Simulation summary

Compound; Space group; System; Method; Remark; Result
a-In–Ga–Zn–O with cation ratio In:Ga:Zn = 5:1:3; -; "O atom (bonded to 1 In, 1 Ga and 2 Zn; 3.43 Å from the defect) at interstitial H (charge +1; as a hydroxyl; nearest metals Zn at 2.3 Å, Zn at 2.4 Å, Zn at 2.6 Å, In at 2.8 Å and Zn at 3.0 Å)"; LAK on r2SCAN geometries; "such values missed their lab check; a learned potential made the glass"; electric quadrupole coupling constant C_Q of the O-17 nucleus 2.78 MHz
In_Ti defect 0.4 Å beneath the Si/Ti-terminated (210) surface of TiSi; -; b < c < a setting; r2SCAN+rVV10 on rescaled rev-vdW-DF2 geometries; the same calculation in rev-vdW-DF2 missed its lab check on pure metals; "In-on-Ti defect formation energy E_f (chemical potentials: gas-phase InH3 − 3/2 H2 for In, elemental solid for Ti) -0.34 eV; segregation energy relative to the equivalent site 5.1 Å below the surface (negative if this site is favored) -2.50 eV"
silicon carbodiimide nitride; Aea2; Si-site Rh (RhSi); r2SCAN with HSE06 band edges; "less sure for a partly filled d or f shell; the host's gap may be too narrow"; "(+/0) CTL above the VBM 1.14 eV; (+/0) CTL below the CBM 4.63 eV; (0/−) CTL above the VBM 2.30 eV; (0/−) CTL below the CBM 3.47 eV; (−/2−) CTL above the VBM 3.92 eV; (−/2−) CTL below the CBM 1.85 eV"
gaseous AlCl2(hmds); -; name: (bis(trimethylsilyl)amido)dichloroaluminium; binary-encounter-Bethe (BEB) theory on G0W0 levels//ωB97X-D3(BJ); not checked against measurements; "k_ion (Maxwellian electrons, k_BT = 2 eV) 7e-16 m³/s; k_ion (Maxwellian electrons, k_BT = 3 eV) 6.6e-15 m³/s; k_ion (Maxwellian electrons, k_BT = 5 eV) 4.7e-14 m³/s; k_ion (Maxwellian electrons, k_BT = 10 eV) 2.6e-13 m³/s"